Within r²SCAN+rVV10, C12H28NiP2Se4 (space group P21/c) is found to have a shortest distance from P to its first shell of neighbours of 1.832 Å and a longest distance from P to its first shell of neighbours of 1.843 Å.
CH7P7O4 (space group Pc) was studied in HSE06+D3, where its shortest distance from P to its first shell of neighbours equals 1.405 Å and its longest distance from P to its first shell of neighbours equals 2.269 Å.
Within r2SCAN, In4N3P (space group Cm) is found to have a shortest distance from P to its first shell of neighbours of 2.441 Å and a longest distance from P to its first shell of neighbours of 2.473 Å.
Ga2Al6P6BiSb (space group Cm) was studied in r2SCAN, where its shortest distance from P to its first shell of neighbours equals 2.362 Å and its longest distance from P to its first shell of neighbours equals 2.422 Å.
GaAl5P4As2 (space group Cm) was studied in r2SCAN, where its shortest distance from P to its first shell of neighbours equals 2.359 Å and its longest distance from P to its first shell of neighbours equals 2.398 Å.
Within HSE06+D3, C10H10F6ClN2P (space group C2/m) is found to have a shortest distance from P to its first shell of neighbours of 1.614 Å and a longest distance from P to its first shell of neighbours of 1.615 Å.
Within r2SCAN, Sc4PAsBi2 (space group P2/m) is found to have a shortest distance from P to its first shell of neighbours of 2.708 Å and a longest distance from P to its first shell of neighbours of 2.714 Å.
Within HSE06, Ga3Al5PAs7 (space group Pm) is found to have a shortest distance from P to its first shell of neighbours of 2.380 Å and a longest distance from P to its first shell of neighbours of 2.414 Å.